compound	space group	system	functional	remark	result
electron-attachment-induced cleavage of vapor-phase GeHF into neutral GeH and the atomic fluorine anion	-	-	PBE0-D3(BJ)//ωB97X-D3(BJ)	not checked against measurements	0 K thermochemical limit for the reaction 1.93 eV
Si(100)-(2×1):H with H–Si–Si–H dimers	-	Cl atom (in Cl2HSi; bonded to Si; one of 2 alike) of the adsorbed product of the step Si-H* + SiHCl3 → Si-SiHCl2* + HCl, surface coverage 0.85 nm⁻²	HSE06 ΔSCF on r²SCAN+rVV10 geometries	not checked against measurements; the product may have lower forms	Cl 2p3/2 core-electron binding energy shift (ΔCEBE) relative to Cl bound to Si in an isolated SiHCl3 molecule -2.18 eV
the aqueous cleavage of the Si-Si bond of Si(AsH2)(SiH3)(OH)-SiH3 (a cluster model of silicon with arsenic) by HF2⁻	-	3 further explicit waters, etchant at 1 mol/L, associative path	LC-ωPBE-D3(BJ)/SMD//B3LYP-D4	this method missed its lab check; in ωB97M-V/SMD it lies below a neighboring minimum, so is no barrier from that side	relative free energy of TS3 (3 H transfers, 25 °C, isolated reactants = 0) 75.5 kJ/mol
AgCuO2	C2/m	r2SCAN structure, axes b < c < a	r²SCAN + spin-orbit coupling	its Fermi surface is small, so slight doping could change this greatly; it has a gap, or nearly one, in some functional, so may be no metal; the lattice has imaginary phonons at 295 K in one or more functionals	v_F (Fermi-surface average) 1.48 ×10⁵ m/s
CHCHCHCCCHO* → CCHCHCCCHO* + H* on Ir(211)	-	-	rev-vdW-DF2	-	carbon-hydrogen distance in the activated complex (bond being broken) 1.52 Å; magnitude of the imaginary frequency at the transition state in the rigid-slab approximation 808 cm-1; net QTAIM charge on the adsorbate in the transition state -0.73 e; E_ZPE(TS) − E_ZPE(IS) -0.16 eV
an O vacancy in amorphous Ga-Zn oxide (Ga:Zn = 5:1)	-	mean over samples	HISS + transition-state theory with r²SCAN prefactors	a learned potential made the glass; not checked against measurements	log10(D [cm²/s]) (q = +2, T = 100 °C) -24.4; log10(D [cm²/s]) (q = +2, T = 200 °C) -19.5; log10(D [cm²/s]) (q = +2, T = 300 °C) -16.3; log10(D [cm²/s]) (q = +2, T = 400 °C) -14.0
reaction Ru(Cp)* → Ru* + (Cp)* on Al-terminated RuAl(100)	-	-	r²SCAN+rVV10//rev-vdW-DF2	this method puts whole depositions too far uphill	reaction energy relative to isolated adsorbed species, without coadsorbate interactions 1.77 eV
4H-silicon carbide	P63mc	point defect Ti_i, total magnetic moment 1 μB for q = +3 and 2 μB for q = +2	DD-r²SCAN	such values missed their lab check	vertical emission energy for radiative electron capture at charge state +3 2.27 eV; vertical photoionization energy for electron emission from charge state +2 3.09 eV; vertical PL energy, valence band hole captured by the defect at q = +2 0.41 eV; vertical optical transition energy for hole ionization at q = +3 1.23 eV
bare Ru(0001)	-	reaction [C2H3O2]* + Ru(cymene)(chd) → [C2H3O2]Ru(cymene)* + chd (Ru(cymene)(chd) = (1,3-cyclohexadiene)(p-cymene)ruthenium) at a full inhibitor layer of acetic acid (bound by AcOH → C2H3O2* + ½ H2; 7.6 per nm²), 1.57 nm² cell	r²SCAN+rVV10	not checked against measurements; from a constrained structure, not a true saddle; the constraint may raise the top	transition-state energy relative to the separated reactants 2.67 eV; surface reaction barrier starting from the adsorbed state 3.25 eV
amorphous Al2O3 on amorphous InGa3Zn2O8	-	Al atom (bonded to 5 O at 1.79 to 1.98 Å; 5.5 Å into the amorphous Al2O3 from the interface) in a stack	HSE06 ΔSCF	atoms' shifts narrowly missed their lab check; one small model of the interface; the frozen core made Al's shifts 12% off in test molecules	Al 2p XPS peak shift towards higher binding energy from the average position inside the amorphous Al2O3 -0.01 eV
interstitial O in amorphous In-Ga-Zn oxide (In:Ga:Zn = 10:1:1)	-	at a site where it rests at charge 0 as a peroxide ion, with O bonded to In at 2.18 Å, In at 2.26 Å, and O bonded to In at 2.16 Å, In at 2.22 Å	HISS	a learned potential made the glass; not checked against measurements, and a related check on crystals missed; a single hole may be bound too weakly; one site in one model	(0/-1) CTL below the CBM 0.49 eV; (-1/-2) CTL below the CBM 1.25 eV; (0/-1) CTL above the VBM 2.49 eV; (-1/-2) CTL above the VBM 1.73 eV
amorphous Al2O3 surface bearing 7.2 OH groups per nm²	-	reaction [C4H10O3P]* + Mo(PhEt)2 → [C4H10O3P]Mo(PhEt)* + PhEt (Mo(PhEt)2 = bis(ethylbenzene)molybdenum) at a full inhibitor layer of butylphosphonic acid (bound by BuPO3H2 + OH* → PC4H10O3* + H2O; 5.4 per nm²), lateral cell area: 1.11 nm²	HSE06-D3(BJ)//r²SCAN+rVV10	not checked against measurements; crowded by its periodic images; from a constrained structure, not a true saddle; one patch of a glass that a learned potential made; the constraint may raise the top; the reference layer relaxed to a lower form; the slab has a lower form	surface reaction barrier starting from the adsorbed state 4.10 eV
TS1 for Si-Ge cleavage of Si(SiH3)2(OH)-GeH3 (SiGe cluster model) by aqueous F⁻	-	3 further explicit waters, etchant at 1 mol/L, associative path; at this point: Si-F forms	B3LYP-D4/C-PCM	-	Si–Ge_LG distance (LG: leaving group) 2.432 Å; modulus of the imaginary frequency ω_i 104 cm-1; interatomic distance r(Si-F) for the developing bond 2.232 Å; attack angle relative to the bond to the leaving group 176 degrees
zinc-blende gallium arsenide	-	point defect Fe_Ga, charge q = 0, 2S = 5, n_def = 1×10²⁰ cm⁻³	r²SCAN + T-matrix and Boltzmann transport	this method missed its lab check; leaves out scattering by the defect's spin or reorientation; the change in the bonds probably reaches beyond the atoms calculated	suppression of the phonon thermal conductivity at 300 K 15 %; defect contribution to the thermal resistivity at 300 K 4.3 m K/kW
non-crystalline In–Ga–Zn oxide with [In]:[Ga]:[Zn] = 4:1:1	-	H atom (neighbours Ga at 1.63 Å (which has 4 O), In at 1.93 Å (5 O); nearest O at 2.39 and 2.54 Å) at an O vacancy holding one H (charge -1; as H on metal; the missing O was bonded to 2 In and 2 Ga; nearest metals Ga at 1.8 Å, Ga at 2.2 Å, In at 2.3 Å, In at 2.3 Å and Ga at 3.4 Å)	HSE06 on r²SCAN geometries	such values missed their lab check, which had only other elements; a learned potential made the glass; the structure isn't a minimum in HSE06; it may ionize in a larger cell; metals trap two of the electrons, and in HSE06 such forms are almost never as stable as charge +1	C_Q(²H) 0.076 MHz; EFG asymmetry parameter η 0.26
alpha-molybdenum disilicide	I4/mmm	point defect Ga_Si	RPBE	not checked against measurements	relaxation volume ΔV_rel 2.6 Å3; rate of change of formation energy with (001) in-plane biaxial tensile strain -1 meV/%; dE_f/dε (uniaxial stress ∥ [100], tensile ε > 0) 0 meV/%
amorphous Si36F8O68 representing fluorosilicate glass (SiOF) with 7 at.% F	-	reaction Si-O + H2 → Si-H + H-O of one molecule with one Si-O bond, for one representative 1.62 Å Si–O bond, attacked Si coordinated by 4 O, leaving O by 2 Si, Si–O–Si angle 142°	rev-vdW-DF2 on r²SCAN+rVV10 geometries	the same calculation in r2SCAN+rVV10 missed its lab check on reaction energies; the glass is a bond-switching model	Δ_rE relative to the infinitely separated molecule and glass, negative if exoergic 1.17 eV
hydroxylated wurtzite ZnO(0001), with 5.6 bridging OH per nm²	-	etch step *Zn + *OH + HF(g) → *Zn-F + H2O(g) (HF turning OH into H2O), lateral cell area of 1.08 nm²	r²SCAN+rVV10	the polar slab has an unscreened field; the saddle covers only a later part of the step	ZPE correction to the activation energy (from the start of the reaction path) -0.04 eV; ZPE(TS) − ZPE(separated reactants) 0.13 eV
amorphous Ga-Zn oxide (Ga:Zn = 1:5)	-	10 O atoms (those within 4 Å of the defect) at an O vacancy holding one H (charge -1; as H on metal; the missing O was bonded to 4 Zn; nearest metals Zn at 1.7 Å, Zn at 2.1 Å, Zn at 2.2 Å, Zn at 2.7 Å and Ga at 3.1 Å)	DFT (r2SCAN)	not checked against measurements; a learned potential made the glass; it may ionize in a larger cell; metals trap two of the electrons, and in HSE06 such forms are almost never as stable as charge +1; without the cell's charged background, about 0.2 eV higher per unit of positive charge	initial-state contribution to the mean oxygen 1s binding-energy shift from the same atoms in the absence of the defect -0.14 eV
amorphous HfO2 with 6.7 OH per nm²	-	reaction MoCl5 → MoCl4* + Cl* at a full inhibitor layer of bis(dimethylamino)dimethylsilane (bound by SiMe2(NMe2)2 + H* → SiC4H12N* + C2H7N; 1.7 per nm²), 1.19 nm² cell, gas at 10 Pa	transition-state theory on optB88-vdW//r²SCAN+rVV10	not checked against measurements; a higher saddle may lie on the way; a surface atom is drawn up, over an unknown barrier; an unconfirmed saddle; one patch of a glass that a learned potential made; the product can fall back, so it assumes a further step that takes 1 s; with estimated vibrations	lg(r_net / s⁻¹) per site, competing pathways excluded, T = 250 °C 2.2; lg(r_net / s⁻¹) per site, competing pathways excluded, T = 400 °C 0.7; lg(r_net / s⁻¹) per site, competing pathways excluded, T = 550 °C -1.8
methylated a-SiO2 (SiOCH model) with 2.8 Si-CH3 and 1.4 OH per nm²	-	reaction O-[C3H9Si]* + Ru(EtCp)2 → O-Ru(EtCp)* + [C3H9Si]EtCp (Ru(EtCp)2 = bis(ethylcyclopentadienyl)ruthenium) at a full inhibitor layer of (dimethylamino)trimethylsilane (bound by SiMe3(NMe2) + H* → SiC3H9* + C2H7N; 0.7 per nm²), lateral cell area: 1.45 nm²	HSE06-D3(BJ)//r²SCAN+rVV10	not checked against measurements; one patch of a glass that a learned potential made; the slab may have a lower form	reaction energy with the products still adsorbed, referenced to the separated reactants 2.61 eV; reaction energy to the fully separated products, referenced to the separated reactants 3.61 eV
cubic rocksalt (B1) AlN doped with germanium on 18.8% of the cation sites, charge-balanced by vacancies on 6.25% of the cation sites	-	zero external stress, random alloy modelled by one Al36Ge9N48 SQS	r²SCAN+rVV10	this method missed its lab check	energy relative to the wurtzite-type (B4) structure 358.7 meV per formula unit
Hf centre with 2 N(CH3)2 groups adsorbed at the Hf/N-terminated (100) face of HfN	-	-	rev-vdW-DF2	this method missed its lab check; the program warned about an electronic state	formation energy taking Hf(s), CH4(g), NH3(g) and H2(g) as the reference states 1.30 eV
layer of Cl adatoms on the (0001) surface of Ti5Si3 with mixed Si-Ti termination	-	simulation cell of 1.44 nm² in the surface plane	harmonic free energies on rev-vdW-DF2	not checked against measurements; rough, and ignores reactions; a lower bound, as no denser layer was counted	equilibrium surface density of the adlayer, 200 °C, 10 Pa Cl2 11.1 per nm²; equilibrium surface density of the adlayer, 300 °C, 10 Pa Cl2 8.3 per nm²; equilibrium surface density of the adlayer, 400 °C, 10 Pa Cl2 8.3 per nm²
non-crystalline In–Ga–Zn oxide with [In]:[Ga]:[Zn] = 2:1:1	-	99 O atoms, defect-free quenched configuration #4	DFT (r2SCAN)	such values missed their lab check; a learned potential made the glass	average absolute nuclear quadrupole coupling constant C_Q of ¹⁷O across all sites 3.39 MHz; average absolute ¹⁷O NQCC (C_Q) across the 40 sites bonded to 3 metal cations 4.71 MHz; average absolute ¹⁷O NQCC (C_Q) across the 57 sites bonded to 4 metal cations 2.50 MHz
Au2Be	I4/mmm	r2SCAN structure	DFT-PBEsol	-	ballistic conductance per unit area across the (001) plane 0.850 ×10¹⁵ S/m²; ballistic conductance per unit area across the (100) plane 0.869 ×10¹⁵ S/m²; ballistic conductance per unit area across the (110) plane 0.845 ×10¹⁵ S/m²; ballistic conductance per unit area across the (101) plane 0.859 ×10¹⁵ S/m²; ballistic conductance per unit area across the (111) plane 0.862 ×10¹⁵ S/m²
clean Ta(110)	-	ordered monolayer of the thiol C2H6S (R-SH → RS* + ½ H2, R = ethyl)	r²SCAN+rVV10 on rev-vdW-DF2 geometries	this kind of calculation missed its lab check	surface coverage that minimizes the energy per molecule (out of 3.72, 4.35 and 5.21) 3.72 molecules/nm²
clean Mo(110)	-	MoCl5 adsorbed on a full inhibitor layer of acetic acid (bound by AcOH → C2H3O* + O* + ½ H2; 3.9 per nm²), lateral cell area: 1.54 nm²	transition-state theory on r²SCAN+rVV10	not checked against measurements; with estimated vibrations	activation energy for molecular desorption from the Arrhenius equation at 400 °C 2.35 eV; log10 of the desorption prefactor of the molecularly adsorbed species in s⁻¹ at 400 °C 18.1; log10 k_des (k_des in s⁻¹) for desorption of the intact molecule at 250 °C -4.6; log10 k_des (k_des in s⁻¹) for desorption of the intact molecule at 400 °C 0.5; log10 k_des (k_des in s⁻¹) for desorption of the intact molecule at 550 °C 3.7
nickel monoaluminide (NiAl)	Pm-3m	ledge along [010] on the (100) surface terminated by the Al layer, vicinal (401), terrace width = 11.4 Å, step height = 1 layer, unreconstructed, minimum-energy edge termination (PBEsol, midpoint μ), CN_min = 8 (Al), Al deficit vs bulk + terraces = 0.5 atoms/period, avg. over Al sites with CN = 9, r_cut = 2.98 Å	DFT-PBEsol	-	outward displacement from the bulk position normal to the vicinal surface -0.03 Å; average relative bond-length change Δd/d_bulk -1.0 %
a-InGaZnO4 slab with a surface OH concentration of 6.9 per nm²	-	reaction O-H* + BCl3 → O-BCl2* + HCl (first ligand exchange), periodic cell with a 1.16 nm² cross section	RPBE//r²SCAN+rVV10	not checked against measurements; one patch of a glass that a learned potential made	overall reaction energy at the most favourable site found (isolated reactants → isolated products) -0.64 eV
Zn substituting for one Sc atom at a depth of 4.9 Å in Al/Sc-terminated Al3Sc(111)	-	-	rev-vdW-DF2	-	vertical offset of Zn above the highest atoms of the clean substrate -4.81 Å; off-site displacement of Zn 0.11 Å; shortest Zn–Al distance 2.80 Å; Zn Bader charge -0.34 e; largest atomic displacement in the host lattice 0.06 Å
Y-doped wurtzite ZnO with Y on 8.33% of cation sites and charge-compensating vacancies on 4.17% of cation sites	-	zero external stress, random alloy modelled by one Zn42Y4O48 SQS	hybrid DFT (HSE06)	not checked against measurements	a lattice parameter 3.263 Å; unit-cell edge c 5.265 Å